Within r2SCAN, AuGe₅Te₄ (R3̄m) is found to have a ρ_calc of 7.20 g/cm^3, a signed distance to the hull of all other phases (positive above) of 123 meV atom⁻¹, a cohesion energy of 3.13 eV per atom and a density of states at the Fermi level of 0.33 per eV per atom.

K₉NaNi₅O₁₀ (I4) was studied in r2SCAN+U, where its ρ_calc equals 2.88 g/cm^3 and its signed distance to the hull of all other phases (positive above) equals 17 meV atom⁻¹.

Within r2SCAN, Ag₂TeO₃ (P2₁/c) is found to have a ρ_calc of 7.10 g/cm^3, a signed distance to the hull of all other phases (positive above) of 35 meV atom⁻¹ and a cohesion energy of 3.39 eV per atom.

Sr₂LaO₃ (R3̄m) was studied in r2SCAN+rVV10, where its ρ_calc equals 5.17 g/cm^3, its signed distance to the hull of all other phases (positive above) equals 76 meV atom⁻¹, its cohesion energy equals 5.78 eV per atom and its density of states at the Fermi level equals 0.18 per eV per atom.